Calculated properties

- bixbyite In₂O₃, complex of a vacant In site and a Mo-on-In substitution, 6-fold O-coordinated In site (mean distance 2.18 Å) and 6-fold O-coordinated In site (mean distance 2.19 Å), total magnetic moment 1 μB for q = +1 and 0 μB for q = 0: DFT-HSE06 (remark: one charge is never the lowest (negative U); the carrier changes its orbital on the way; the host also self-traps holes; from an extrapolated curve; such barriers missed their lab check, and real ones can be far lower) classical thermal barrier for hole capture from the 1D configuration-coordinate model, starting charge state 0 0.00 eV
- pristine InAs(110), C atom (in CH3; bonded to 3 H, and to In of the surface) of the adsorbed product of the step AlMe3 → AlMe2* + Me*, areal coverage of 0.64 per square nanometer: r²SCAN+rVV10 (remark: the product may have lower forms) C-H bond distance 1.09 Å, adsorbate–substrate bond distance d(C–In) 2.17 Å, vertical position with respect to the top non-H surface atom prior to adsorption 1.7 Å
- alpha-quartz SiO₂, complex of a Hf-on-Si substitution and a Hf-on-Si substitution, most stable geometry for each charge state: DFT-HSE06 (remark: the pair may not be bound; not checked against measurements) (+/0) donor level above the valence band 0.45 eV
- AlN, Ir-on-Al substitution, net magnetization 0 μB (q = +2), 1 μB (q = +1): HISS (remark: such barriers missed their lab check, and real ones can be far lower) classical thermal barrier for hole capture from the 1D configuration-coordinate model, starting charge state +1 0.40 eV, Marcus barrier for valence-band hole capture by the +1 charge state 0.33 eV
- gas-phase protolysis NbCp(CO)4 + HCl → NbCl(CO)4 + CpH: r²SCAN-D4//ωB97X-D3(BJ) (remark: the same calculation in ωB97M-V missed its lab check on transition metals' reaction enthalpies) heat of reaction ΔH at 298 K 91.1 kJ/mol
- decomposition of HCHO* into HCO* and H* over Ru(0001) with MeCp preadsorbed at 1.9 × 10¹⁴ cm⁻², simulation cell of 1.59 nm² in the surface plane: rev-vdW-DF2 (remark: this method missed its lab check on clean surfaces' barriers; any barrier to entering the layer is left out) TS energy vs. gas-phase reactant -1.30 eV
- bare CoSi2(111), ending in a Si-Co-Si trilayer, ordered monolayer of the amine C6H7N (R-NH2 → RNH2*, R = phenyl), 4.1 molecules per nm², 2 per cell: BEEF-vdW on rev-vdW-DF2 geometries (remark: not checked against measurements; not every molecule is bonded to the surface) grafting energy per molecule from the vapour onto the ungrafted surface (favourable when negative) -0.59 eV
- interstitial O₂ in a-Ga₂O₃: HSE06 (relaxed in HSE06) (remark: a learned potential made the glass; not checked against measurements; only 4 of 8 sites gave a value; it may sooner change its charge at most sites; a lower hop is often missed; one hop doesn't show how mobile it is; the sites that gave a value needn't be typical) σ of the lowest single-hop migration energy E_m of O₂ over void-adjacent sites (q = 0) 0.78 eV
- •Ga≡N3 defect near the interface of SiO₂ on polar-face Al₀.₂₅Ga₀.₇₅N, 0.6 Å into the Al0.25Ga0.75N from interface 1, the metal face, (0001), of Al0.25Ga0.75N against SiO2, total charge 0, reaction: among the atoms of Ga-Cl + H2O, a step that breaks Al-Cl and forms Al-O: DFT-r2SCAN (remark: one path at one site in one model; a more direct path may be much lower; may include a change elsewhere in the stack; not checked against measurements) back-reaction barrier, E_b,rev 1.86 eV
- reaction of HF with Si(OH)₃(SiH₂PH₂) in water to give SiF(OH)₃ and SiH₃(PH₂), purely implicit solvation in pure water, undissociated molecules at 1 M: ωB97M-V/SMD//B3LYP-D4 (remark: checked against only a few measurements; the continuum hydrates HF too weakly) G(products) − G(reactants) at 25 °C -161.9 kJ/mol, electronic energy of reaction -149.8 kJ/mol
- amorphous oxide with a metal composition of In:Ga:Zn = 3:1:2, Zn atom (bonded to 4 O; 3.93 Å from the defect) at an O vacancy holding one H (charge -1; as H on metal; the missing O was bonded to 3 In and 1 Ga; nearest metals In at 2.0 Å, Ga at 2.1 Å, In at 2.2 Å, In at 2.2 Å and Zn at 3.3 Å): HSE06 on r²SCAN geometries (remark: such values missed their lab check; a learned potential made the glass; it may ionize in a larger cell; metals trap two of the electrons, and in HSE06 such forms are almost never as stable as charge +1; the sign means little, as η is near 1) C_Q (e²qQ/h) of ⁶⁷Zn -11.6 MHz
- Si0.5Ge0.5(100)-(2×1), with one H on each dimer atom, band of the symmetric C-H stretch of CH2 bonded to C and N (one mode per cell) at the reacting site after the step Si-H* + Hf(NEtMe)4 → Si-Hf(NEtMe)3* + HNEtMe, 1.2 nm² cell: r²SCAN+rVV10 (remark: not checked against measurements; one random arrangement of the alloy; the product may have lower forms) out-of-plane IR intensity per cell 11 km/mol
- (001)-oriented polar orthorhombic HfO₂ (space group Pca2_1) between short-circuited titanium-terminated TiN(111) electrodes, 8 cation planes thick, rock-salt TiN strained to fit the film, abrupt single-domain model, polarization counted from cubic fluorite, with 1/2 O removed and 1/2 F added for each outermost cation at its top interface, polarized away from the top interface: TASK on r²SCAN+rVV10 geometries (remark: the same calculation in HSE06 missed its lab check) Φ_n (P pointing away from the interface) 1.71 eV, Φ_n (P pointing toward the interface) 1.66 eV, hole SBH at the interface on the tail side of the polarization vector 4.13 eV, hole Schottky barrier height with polarization pointing toward the interface 4.18 eV
- cubic Ni₃Al in Pm3̄m, ordered fcc (L1_2), tensile axis ∥ [110], σ_ij = 0 except for the axial component: DFT-PBEsol strain energy at 1% tensile strain 0.9 meV per atom, strain energy at 2.5% tensile strain 5.1 meV per atom, strain energy at 5% tensile strain 17.2 meV per atom, strain energy at 6.2% tensile strain 24.8 meV per atom, strain energy at 7.5% tensile strain 32.6 meV per atom, strain energy at 10% tensile strain 47.9 meV per atom
- β-Si₃N₄ in P6₃/m, complex of a Hf-on-Si substitution and a Ge-on-Si substitution, charge -2, atom: Hf with 6 N at 1.92 to 2.71 Å, part of the defect: r²SCAN ΔSCF (remark: such values missed their lab check, which had only other elements; the frozen core may make Hf's shifts 10 to 20% too large) Hf 4f BE shift referenced to the hafnium-on-silicon defect with charge 0 -1.13 eV, initial-state contribution to the Hf 4f core-level shift relative to substitutional Hf on the Si site in charge state 0 -1.00 eV, final-state screening term in ΔE_B(Hf 4f) relative to Hf_Si(q = 0) -0.13 eV
- gas-phase ligand exchange Mo(CH2CHCH2)Cp(CO)2 + AlI3 → MoCpI(CO)2 + Al(CH2CHCH2)I2: PBE0-D3(BJ)//ωB97X-D3(BJ) (remark: not checked against measurements) heat of reaction ΔH at 298 K 125.9 kJ/mol
- step SiH₂Cl₂* → SiH₂Cl* + Cl* on Cp-precovered NiSi(111) (Ni/Si termination, 1.9 Cp nm⁻²), simulation cell of 1.54 nm² in the surface plane: optB88-vdW//rev-vdW-DF2 (remark: the same calculation in rev-vdW-DF2 missed its lab check on clean surfaces' barriers; getting through the layer probably has a higher barrier; only an estimate, as no saddle converged; the clean surface's cell may differ in width; the clean surface's value is doubtful; it binds differently on the clean surface) transition-state energy relative to that on the clean surface, both referenced to the gas phase -0.32 eV
- Ti5Si3 in P63/mcm, Zr on Si's site, rich limits set by the pure elements or spontaneous vacancies, ignoring other compounds: DFT-r2SCAN (remark: not checked against measurements) solution energy of Zr under Ti-rich conditions, relative to bulk Zr 2.09 eV, solution energy of Zr under Si-rich conditions, relative to bulk Zr 4.26 eV
- interstitial-type O defect near the boundary of non-crystalline Al₂O₃ on non-crystalline In₃GaZn₂O₈, 1.3 Å deep in the amorphous Al₂O₃ measured from interface #1, number of bonds: 2 to O for charge +2 e, 3 to Al for charge -2 e: TASK (remark: one site in one model; shallow levels aren't counted; includes a wider rearrangement of the stack; the defect moves or rebonds away from this site; its depth differs with its charge) q(E_F = E_VBM), a-In₃GaZn₂O₈ 1 e, defect charge state with the Fermi level at the conduction band edge of amorphous In₃GaZn₂O₈ -2 e
- CdTe (F-43m) with As on 3.12% of the Te sites (4.5×10²⁰ cm⁻³), periodic array of neutral dopants, at the undoped r2SCAN+rVV10 lattice, no spin-orbit coupling: DFT-r2SCAN (remark: not checked against measurements) hole Fermi energy measured down from the top of the valence band 0.114 eV, ε_c − ε_F 1.265 eV
- HfZrO₄ in Pc, complex of a H interstitial and a vacant O site, O site, CN = 1 Hf + 2 Zr, ⟨d⟩ = 2.11 Å, M = 0 μB (q = -1) and 1 μB (q = -2), metastable geometry for q = -1: DD-r²SCAN (remark: a lower electronic state was found; the host also self-traps holes; such values missed their lab check) emission bandwidth at 0 K for hole capture by a center of charge -2 0.49 eV
- gaseous CFBrI, name: bromofluoroiodomethyl radical: G0W0@ωB97X-D3(BJ)//ωB97X-D3(BJ) (remark: not checked against measurements) ionization energy of occupied level 13, counted from the highest, degenerate levels grouped 20.9 eV, ionization energy of occupied level 14, counted from the highest, degenerate levels grouped 23.0 eV, ionization energy of occupied level 15, counted from the highest, degenerate levels grouped 26.1 eV, ionization energy of occupied level 16, counted from the highest, degenerate levels grouped 39.0 eV
- Si–O bond cleavage by H₃PO₄ in the low-k organosilicate cluster model Si(CH₃)(OH)₂-OSiH₃ in aqueous solution, extra explicit waters: 2, etchant: 1 M, mechanism: associative: ωB97M-V/SMD//B3LYP-D4 (remark: this method missed its lab check) gas-phase electronic component of the free-energy barrier at 25 °C -24.3 kJ/mol, contribution of implicit solvation to the free energy of activation at 25 °C 50.1 kJ/mol, contribution of the zero-point energy change to the free energy of activation at 25 °C 1.1 kJ/mol, thermal correction to ΔH‡ at 25 °C (ZPE not included) -0.3 kJ/mol, entropic contribution (−TΔS‡) to the Gibbs free energy of activation at 25 °C 52.8 kJ/mol
- reaction Ti(CH₃)Cl₃* + AlH₃* → Ti(CH₃)Cl₂* + AlH₃Cl* on the Al-terminated Al₃Ti(110) surface: harmonic transition-state theory on r²SCAN+rVV10//rev-vdW-DF2 (remark: the same calculation in rev-vdW-DF2 missed its lab check on barriers; may include the slab's own magnetism) 300 °C reverse rate constant per site at unit coverages, log10(k/s⁻¹) 6.6
- amorphous Ta₂O₅ with a surface OH concentration of 4.7 × 10¹⁴ cm⁻², etch step *Ta + *OH + HCl(g) → *Ta-Cl + H2O(g) (HCl turning OH into H2O), lateral cell area of 1.27 nm²: r²SCAN+rVV10 (remark: one patch of a glass that a learned potential made; the saddle covers only a later part of the step; the surface is metastable, as it has a lower form) tantalum-chlorine distance in the transition-state geometry, for the bond that forms 3.15 Å, oxygen-hydrogen distance in the transition-state geometry, for the bond that forms 1.03 Å, r(Cl-H) at the TS, bond broken 1.87 Å, r(O-Ta) at the TS, bond broken 2.20 Å, lower bound on the imaginary frequency of the transition state 71 cm^-1
- the reaction Al(CH3CH(CH2)CH3)3* → Al(CH3CH(CH2)CH3)2* + CH3CH(CH2)CH3* on Al/Ni-terminated NiAl(110) precovered with 2.4 Me-amd per nm², 1.64 nm² cell, Me-amd: N,N'-dimethylacetamidinate: harmonic transition-state theory on rev-vdW-DF2 (remark: this method missed its lab check on clean surfaces' barriers; it may split as it lands; the layer rearranges into a higher form than its reference, and a lower one may exist; may be too fast, as any rise to the separated fragments isn't counted) base-10 logarithm of the forward reaction rate constant in s⁻¹ at 200 °C 0.9, base-10 logarithm of the forward reaction rate constant in s⁻¹ at 300 °C 2.4, base-10 logarithm of the forward reaction rate constant in s⁻¹ at 400 °C 3.4
- 12-cation-layer free-standing (110) slab of NaCl-type GaN (Fm-3m), clean surface: one-shot HSE06 on r²SCAN+rVV10 orbitals and geometries (remark: not checked against measurements; the film's outer layers changed phase; it may have no barrier to the lower form; only metastable) surface excess energy per unit area relative to the parent crystal, averaged over both sides 1.271 J m⁻²
- amorphous ternary oxide containing gallium and zinc in a mole ratio of 1 to 1, O atom (bonded to 3 Ga; 3.54 Å from the defect) at an O vacancy (charge +2; the missing O was bonded to 2 Ga and 1 Zn; nearest metals Ga at 1.8 Å, Zn at 2.5 Å, Ga at 2.6 Å, Ga at 2.7 Å and Ga at 3.4 Å): LAK on r²SCAN geometries (remark: such values missed their lab check; a learned potential made the glass; includes a lasting rearrangement of the glass) ¹⁷O quadrupolar coupling constant C_Q 4.77 MHz
- H₂F₃⁻ pathway for Si–N cleavage of the SiO_xN_y model cluster Si(OSiH₃)₂(NH₂)-NHSiH₃ in water, extra explicit waters: 3, etchant: 1 M, mechanism: associative: r²SCAN-D4/SMD//B3LYP-D4 (remark: this method missed its lab check; probably overstates the barrier, as another protonated group would leave first; ωB97M-V's Si-N barriers are far below those from measured etch rates) overall free-energy barrier ΔG‡ (25 °C, largest climb from the reactants or any earlier minimum) 49.2 kJ/mol, log10 of the pseudo-first-order Eyring rate constant per bond in s⁻¹ at 25 °C and 1 mol/L etchant 4.2
- Ga-site vacancy close to the interface of SiO₂ on the polar GaN faces, d = 3.3 Å from interface 1 into GaN, (0001) Ga-face of GaN abutting SiO₂, NN: 4 N: DFT-HSE06 (remark: one site in one model; the defect moves or rebonds away from this site; this method missed its lab check; includes rebonding) ΔQ between the relaxed geometries of charge states +2 and 0 12.3 amu^½ Å
- N on O's site with added H near the interface of amorphous Al2O3 on amorphous InGaZn4O7, 2.2 Å into the amorphous InGaZn4O7 from interface 1: DFT-HSE06 (remark: one site in one model) total spin magnetization in charge state 0 0.00 Bohr magnetons
- wurtzite ZnO(101̄0), hydroxylated with 3.0 nm⁻² terminal OH, 3.0 nm⁻² bridging OH and 3.0 nm⁻² H₂O, reaction O-H* + Si2Cl6 → O-Si(SiCl3)Cl2* + HCl (first ligand exchange; SiCl3 = trichlorosilyl), 1.34 nm² slab cell: rev-vdW-DF2//r²SCAN+rVV10 (remark: not checked against measurements; that state lies past the path's highest saddle) energy of adsorption before reaction, with negative values for bound states -0.80 eV